First-principles data

Q: What does r²SCAN give for the tetragonal Au₄NI(100) surface (I4̄m2, no. 119) (10.8 Å slab)?
A: The N(E) within ~0.2 eV of EF is 0.087 states/eV per atom.

Task: estimate the r²SCAN result for the α-zirconium(112̄0) surface (11.1 Å slab).
Answer: N(E) within ~0.2 eV of EF 0.890 states/eV per atom

Q: What does PBEsol give for the orthorhombic NbPS(001) surface (Immm, no. 71) (17.8 Å slab)?
A: The N(E) within ~0.2 eV of EF is 0.432 states/eV per atom.

Task: estimate the WC result for a (001)-cut slab of lanthanum monoselenide (ca. 9 Å thick, outermost lanthanum exchanged for scandium).
Answer: N(E) within ~0.2 eV of EF 0.667 states/eV per atom

Q: What does r²SCAN+D3(BJ)-ATM+SOC give for Pt2GeSi (P21)?
A: The N(E) within ~0.2 eV of EF is 0.272 states/eV per atom.

Task: estimate the PBEsol result for the rhombohedral CoPtO₂(112̄0) surface (R3̄m, no. 166) (8.4 Å slab).
Answer: N(E) within ~0.2 eV of EF 0.569 states/eV per atom, spin polarisation of the electronic states near the Fermi level -21.94 % and largest single-site spin moment (m_max) 1.431 Bohr magnetons

Task: estimate the PBE result for the orthorhombic PdCo₂Fe₃(100) surface (Cmmm, no. 65) (4.0 Å slab).
Answer: N(E) within ~0.2 eV of EF 0.887 states/eV per atom, spin polarisation of the electronic states near the Fermi level -71.86 % and largest single-site spin moment (m_max) 3.058 Bohr magnetons

Task: estimate the PBE+D3(BJ) result for a sheet of TaMoSe2S2 (Cm) (1 layer).
Answer: N(E) within ~0.2 eV of EF 0.532 states/eV per atom